Computed values

CoAl(110) deposited on wurtzite-type AlN(10−10) / r²SCAN+rVV10 (remark: this method failed its lab check) / interfacial work of separation: 2.18 J/m^2 / effective work of adhesion min(W_sep, 2γ_metal): 2.18 J/m^2 / wetting angle θ: 101 deg
TiSi(010)/Si(110), H interstitial at the interface, 0.8×10¹⁴ per cm² / r2SCAN (remark: the contact is strongly strained; an idealized interface; this method failed its lab check) / energy of segregation from the silicon interior to the interface: -1.79 eV / interface segregation energy with respect to a bulk-like site in TiSi: -0.39 eV
Y(0001) on LaAlO3(10−10) (rhombohedral perovskite structure) / r²SCAN+rVV10 with HSE06 band edges / Φ_Bn: 0.94 eV
tetragonal BaTiO3(110) (distorted by relaxation)/ML MoSe2 / r²SCAN+rVV10 (remark: carriers leaked into the film; an idealized interface; this method failed its lab check) / ion-clamped inverse interfacial capacitance C_i⁻¹: 9.2 m²/F / EOT adder in the frozen-ion approximation: 3.2 Å